Calculated properties

When W3NiB3(130) surface (Cmcm) is calculated with r²SCAN (remark: on (130), S next to W, H to B and W), the r2SCAN dissociative adsorption energy of H2S (adjacent fragments) is -2.66 eV.
We ran r²SCAN+rVV10 on HfAl2Ge (I-4m2) and found that its total magnetic moment per atom is 0.00 μ_B/atom.
We ran r²SCAN+rVV10 on YCuTe2 (I-42d) and found that its E_f is -0.80 eV atom⁻¹.
We ran HSE06 with spin-orbit coupling on Ag2BiSbSe4 (I-4m2) and found that its calculated VBM–CBM gap is 0.00 eV.
We ran r²SCAN on the (111) surface of PtCrSbO6 (P42nm) (remark: may be polar) and found that its specific surface energy is 1.66 J/m2.
When MgAu2Ga(10-13) surface (P6_3/mmc) is calculated with r²SCAN, the E_vac − E_F is 4.35 eV.
When Ag2HgSnSe3S (Cm) is calculated with HSE06+D3, the E_f is -0.28 eV atom⁻¹.
We ran r²SCAN+U+rVV10 on MgCr2F12 (P-1) and found that its shear modulus is 20 GPa and its elastic modulus (E) is 47 GPa.
We ran r²SCAN on Zr3TlC2(0001) surface (P6_3/mmc) and found that its specific surface energy is 1.66 J/m2.
We ran r²SCAN on Eu2Ge(001) surface (Pnma) and found that its adsorption energy of the undissociated NH3 molecule with the r²SCAN meta-GGA is -0.70 eV.
We ran r²SCAN on CaMgF4 (C2/c) and found that its clamped-ion permittivity ε_∞ computed with the r2SCAN functional is 2.08.
When Hf2NiGa3 (Cm) is calculated with r²SCAN, the surface energy of the most stable facet and termination is 1.41 J/m2 and the work function of the most stable termination of the lowest-energy surface is 4.46 eV.